DFT results

crystal  system  functional  remark  interlayer spacing between cation layers 1 and 2 (numbered from the positively polarized surface) [Å]  interlayer spacing between cation layers 2 and 3 (numbered from the positively polarized surface) [Å]  interlayer spacing between cation layers 3 and 4 (numbered from the positively polarized surface) [Å]  interlayer spacing between cation layers 4 and 5 (numbered from the positively polarized surface) [Å]  interlayer spacing between cation layers 5 and 6 (numbered from the positively polarized surface) [Å]
freestanding (001)-oriented HfO2 thin film 6 cation layers thick, cut from the ferroelectric orthorhombic Pca2_1 phase  c as the polar axis, unpassivated, surface polarity assigned as cleaved  r2SCAN+rVV10  not checked against measurements; the film left that phase as it relaxed, and what it became depends on the search  2.634  2.622  2.615  2.622  2.634
freestanding (001)-oriented ZrO2 thin film 6 cation layers thick, cut from the ferroelectric orthorhombic Pca2_1 phase  polarization along c, 1 NH2⁻ adsorbed on the positive surface and 1 H⁺ on the negative surface per 27 Å² cell  r2SCAN+rVV10  not checked against measurements  2.424  2.521  2.525  2.552  2.509
freestanding (001)-oriented Hf0.5Zr0.5O2 thin film 6 cation layers thick, cut from the ferroelectric orthorhombic Pca2_1 phase  polar axis: c, ordering: alternate Hf/Zr planes, positive face: F⁻ added, negative face: O → F, count on each face: 1 per 26 Å² cell  r2SCAN+rVV10  not checked against measurements  2.392  2.512  2.514  2.542  2.505